Simulation summary

* CrVZrN3 (P3m1), (0001)-plane biaxial strain: +1.5%, cell clamped out of plane: PBEsol density of states within about 0.2 eV of the Fermi level 0.474 states/eV per atom, spin polarisation near the Fermi level -5.58 %, largest spin moment on one atom 2.327 μB, magnetocrystalline anisotropy (positive for an easy axis) 0.004 meV/atom, magnetocrystalline anisotropy per volume (positive for an easy axis) 0.062 MJ/m³, orbital moment of the most magnetic element -0.025 μB
* CF2OS (P21/c), -1.5% biaxial strain in the (010) plane: HSE06+D3 longest distance from C to its first shell of neighbours 1.188 Å
* NaMoGa2F6 (Fm-3m): r2SCAN volume 15.1 Å³ per atom
* MgCuInTe3 (Cm): LDA hole mass (harmonic mean over directions) 0.200 m_e